W2B2C in Imm2 was studied in N12 (remark: doubtful: the cell and its end members may not have kept one structure), where its enthalpy of mixing ΔH_mix from the Imm2 end members W2B3 and W2C3 equals 187.5 meV atom⁻¹.